First-principles data

Within r2SCAN+rVV10, a C atom (bonded to 3 H and N; one of 6 alike) of intact adsorbed HfCp(NMe2)3 on amorphous HfO2 with a surface fluorine density of 6.7 nm⁻² (surface coverage 0.84 nm⁻²) (remark: one small patch, and a learned potential made the glass; the surface is metastable, as it has a lower form) is found to have a minimum C–H bond length of 1.09 Å, a d_max(C–H) of 1.10 Å, a length of the C–N bond of 1.47 Å and a height h above the top non-H atom of the adsorbate-free slab of -1.0 Å.